{"formula": "Sc2ZrIn", "sg": "P4/mmm, No. 123", "xc": "r2SCAN", "electronic DOS in a window of about ±0.2 eV centered on the Fermi energy [states/eV per atom]": 0.861, "avg. Fermi velocity vF [10⁵ m/s]": 3.212}
{"formula": "MnAg3S4", "sg": "I-42m, No. 121", "xc": "LDA", "electronic DOS in a window of about ±0.4 eV centered on the Fermi energy [states/eV per atom]": 0.445, "degree of spin polarisation around EF [%]": 31.50, "largest local spin magnetic moment μ_spin [Bohr magnetons]": 1.721}